Simulation summary

compound & case & method & remark & result \\
\hline
α-cristobalite SiO2(101) with 4.9 single silanols per nm² & surface O atom (bonded to H and Si, and to Hf of the adsorbate; donating an H bond to O; level with the adsorbate-free surface's top heavy atom) beside the adsorbed product of the step Ge-O-H* + HfCl4 → Ge-O-HfCl3* + HCl (earlier: GeCl4 binds at O-H and loses Cl as HCl, then H2O replaces the grafted group's Cl with OH, releasing HCl (three times)), coverage 0.61 per nm² & r2SCAN+rVV10 & the product may have lower forms & O–H bond length 0.98 Å; O–Si bond length 1.69 Å; bond length between surface O and adsorbate Hf 2.25 Å; H···O distance of the donated hydrogen bond 2.03 Å \\
amorphous Al2O3 with 7.2 OH per nm² & surface O atom (bonded to H and Al, and to Si of the adsorbate; donating an H bond to Cl; 0.5 Å below the adsorbate-free surface's top heavy atom) beside reacted SiMe2Cl2 (split into C2H6ClSi (on O) and Cl (with no bond to the surface)), coverage 0.90 per nm² & r2SCAN+rVV10 & one small patch, and a learned potential made the glass; the surface is metastable, as it has a lower form; other products may be lower & O–H bond length 1.01 Å; O–Al bond length 1.95 Å; bond length between surface O and adsorbate Si 1.70 Å; H···Cl distance of the donated hydrogen bond 1.97 Å \\
amorphous HfO₂ surface with OH at an areal density of 6.7 nm⁻² & surface O atom (bonded to H and Hf, and to C of the adsorbate; donating an H bond to O; 0.4 Å below the adsorbate-free surface's top heavy atom) beside intact adsorbed butanal, coverage = 0.84/nm2 & r2SCAN+rVV10 & one small patch, and a learned potential made the glass; a bond of the surface opens & O–H bond length 0.99 Å; O–Hf bond length 2.34 Å; bond length between surface O and adsorbate C 1.45 Å; H···O distance of the donated hydrogen bond 1.69 Å \\